Simulation summary

[r²SCAN] cubic HfMnIr2 (space group Fm-3m, no. 225): density of states N(E) averaged over approximately EF ± 0.2 eV = 0.228 states/eV per atom, avg. Fermi velocity vF = 4.481 10⁵ m/s, spin polarization near EF = 74.34 %, largest on-site spin moment = 4.158 Bohr magnetons
[r²SCAN] tetragonal PdIn4 (space group P4/nbm, no. 125): density of states N(E) averaged over approximately EF ± 0.2 eV = 0.367 states/eV per atom
[SCAN+rVV10] orthorhombic ScTi2Sb (110) (space group Cmcm, no. 63), slab thickness = 7.8 Å: density of states N(E) averaged over approximately EF ± 0.2 eV = 1.142 states/eV per atom
[mTASK] Cu3Au-type Pt3Sn (111), slab thickness = 6.9 Å: density of states N(E) averaged over approximately EF ± 0.2 eV = 0.779 states/eV per atom
[PBEsol] rhombohedral Sc2BiS (11-20) (space group R-3m, no. 166), slab thickness = 3.8 Å: density of states N(E) averaged over approximately EF ± 0.2 eV = 0.703 states/eV per atom
[r²SCAN] Ca5RhPd4 (space group P4/mmm), (110) surface, 7.4 Å film (remark: doubtful): density of states N(E) averaged over approximately EF ± 0.2 eV = 0.380 states/eV per atom
[optB86b-vdW] tetragonal MgTiAu4 (space group P4/mmm, no. 123): density of states N(E) averaged over approximately EF ± 0.2 eV = 0.762 states/eV per atom
[HSE12] trigonal Pt3GeBi5 (10-10) (space group P31m, no. 157), slab thickness = 22.7 Å: density of states N(E) averaged over approximately EF ± 0.2 eV = 0.320 states/eV per atom